Compound & Symmetry & System & Method & Remark & Formation enthalpy [eV] \\
\hline
Zr$_8$In$_2$C$_3$N$_3$ & No. 164 & neutral zirconium-on-indium antisite (Zr$_{In}$), 48-site supercell, all Δμ = 0 relative to the elemental phases & MS-PBEl & doubtful: it includes the strain energy of another functional's geometry & 1.51 \\
Nb$_{14}$WZn & No. 123 & neutral zinc-on-niobium antisite (Zn$_{Nb}$) (site 2 of 5), 32-site supercell, all Δμ = 0 relative to the elemental phases & MACE-MPA-0 (machine-learned potential) & - & -0.10 \\
MnPd$_5$Si & No. 123 & neutral palladium vacancy defect (Vac$_{Pd}$) (11-fold site), 28-site supercell, all Δμ = 0 relative to the elemental phases & DFT (PBEsol) & - & 1.85 \\
TiMo$_3$S$_7$Te & No. 156 & neutral molybdenum-on-sulfur antisite (Mo$_{S}$) (site 6 of 7), 36-site supercell, all Δμ = 0 relative to the elemental phases & rVV10 & - & 4.93 \\
Ta$_4$WMo$_3$ & No. 47 & neutral molybdenum vacancy defect (Vac$_{Mo}$) (site 1 of 2), 32-site supercell, all Δμ = 0 relative to the elemental phases & r2SCAN+SOC & - & 3.57 \\
Pd2P & P31m & neutral Pd vacancy (4-fold site), 27-atom cell, P-rich & hybrid DFT (HSE06) & doubtful: it includes the strain energy of another functional's geometry & 0.25 \\
Ta$_4$IrCo & No. 124 & neutral cobalt-on-iridium antisite (Co$_{Ir}$), 24-site supercell, all Δμ = 0 relative to the elemental phases & PET-OMat-S (machine-learned potential) & - & 0.47 \\
ZrRhCuSi$_2$ & No. 119 & neutral copper vacancy defect (Vac$_{Cu}$), 25-site supercell, all Δμ = 0 relative to the elemental phases & optB86b-vdW & doubtful: it includes the strain energy of another functional's geometry & 0.68 \\